First-principles data

compound, system, method, remark, enthalpy at 298 K relative to the separated reactants [kJ/mol]
the reactant complex of the gas-phase protolysis Ga(C2H5)3 + PH3 → Ga(C2H5)2(PH2) + C2H6, singlet, ωB97M-V//ωB97X-D3(BJ), not checked against measurements, -33.3